clean InN(0001)-(2×2) with In adatoms, neutral Ca atom on In's site, lateral cell area of 1.30 nm² / r²SCAN+rVV10 (remark: this method missed its lab check; includes a rearrangement of the surface; its electronic state is in doubt; the polar slab has an unscreened field; the reference's carrier lies at the surface, so it depends on that one's depth) / ΔE_seg from layer 5 to an adatom position (negative values favour segregation): 1.07 eV / E_seg (atomic layer 5 → adatom-bearing site in layer 1, negative = favorable): -0.61 eV / segregation energy from the fifth atomic layer to a threefold site in the top atomic layer (negative if favorable): -0.90 eV / seg. energy (5th → 3rd atomic plane, negative if the 3rd is preferred): -0.01 eV